DFT results

Task: estimate the r2SCAN with HSE06 band edges result for Nb on Zr's site in Pb5ZrTi4O15 (Cmm2) (in the growth that favours it most) (remark: further charges may be stable).
Answer: ΔHf (EF = E_VBM + Eg/2) -0.38 eV

Task: estimate the r2SCAN meta-GGA result for Sc4MnZn (P-1).
Answer: main component Vzz of the EFG tensor at Mn -1.44 ×10²¹ V/m², ηQ(Mn) 0.57, Mn NQCC (absolute value) 11.5 MHz, position of the highest-frequency peak in the manganese NQR spectrum 3.26 MHz, main component Vzz of the EFG tensor at Zn -1.78 ×10²¹ V/m² and ηQ(Zn) 0.55

Task: estimate the r2SCAN+U+rVV10 result for triclinic RbMnH2Cl8 (P-1, no. 2).
Answer: atomic volume 23.8 Å3/atom

Q: What does r2SCAN meta-GGA give for tetragonal NbNi2Ru (P4/mmm, no. 123)?
A: The elastic anisotropy (universal index) is 0.92.

In the lab, MgCu2 (Fd-3m) shows a Debye temperature of 336 K (C15, from elastic constants).
Task: estimate the GGA-PBEsol result for MgCu2 (Fd-3m).
Answer: longitudinal wave velocity vl 5.20 km/s, transverse sound velocity vt 2.68 km/s and Debye temperature 370 K

Q: What does r2SCAN + SOC give for WNi5Pt6 (Immm)?
A: The magnetocrystalline anisotropy K is 0.14 MJ/m³ and the magnetic anisotropy ΔE is 0.047 meV per magnetic atom.

Task: estimate the r2SCAN meta-GGA result for tetragonal Mn2CoAu (P4/mmm, no. 123).
Answer: main component Vzz of the EFG tensor at Au -21.7 ×10²¹ V/m², ηQ(Au) 0.00, Au NQCC (absolute value) 288 MHz and position of the highest-frequency peak in the gold NQR spectrum 144 MHz

Q: What does r2SCAN meta-GGA give for orthorhombic La2AuSn (Amm2, no. 38)?
A: The main component Vzz of the EFG tensor at Au is 14.0 ×10²¹ V/m², the ηQ(Au) is 0.48, the Au NQCC (absolute value) is 185 MHz and the position of the highest-frequency peak in the gold NQR spectrum is 95.9 MHz.